Compound	Symmetry	Case	Method	Remark	Surface energy σ [J/m^2]
MgTl2SiTe4	No. 121	(100) surface, 8.3 Å thick	LDA	doubtful: it includes the strain energy of another functional's geometry	0.3
Ti2TaIr	No. 123	(110) surface, 6.5 Å thick	HSE06	doubtful: it includes the strain energy of another functional's geometry	2.4